First-principles data

Within rVV10, an atomically thin sheet of TaSiTe in P4/nmm (layer count 1) is found to have a cleaving energy of 0.52 J/m^2. The (110) surface of L21 DyAu₂In (film 9.8 angstroms in thickness) was studied in PBEsol, where its net magnetization equals 1.17 μB/atom.